PET-MAD-S 1.6 (machine-learned potential) gives Ba1 Cu1 Sc1 Se3 [P2_1/m] (remark: without LO-TO splitting) a highest Γ-point phonon frequency of 259 cm^-1. DFT-PBEsol predicts that Rh1 Zn1 Zr2 [Fm-3m] (remark: without LO-TO splitting) has a highest Γ-point phonon frequency of 186 cm^-1. DFT (r2SCAN) gives Rh2 Sc1 Zr1 [Fm-3m] (remark: without LO-TO splitting) a highest Γ-point phonon frequency of 243 cm^-1. MACE-MPA-0 (machine-learned potential) predicts that Ti2TaSi3 [P2/m] (remark: without LO-TO splitting) has a highest Γ-point phonon frequency of 339 cm^-1.